First-principles data

With PET-OMat-S (machine-learned potential), we obtain for RbKBa2P2 (space group P-4m2) an elastic constant C44 of 4.85 GPa, a Poisson's ratio (Hill average) of 0.346, a longitudinal speed of sound in a polycrystal of 3.234 km/s, a transverse speed of sound in a polycrystal of 1.570 km/s and an elastic Debye temperature of 155.0 K.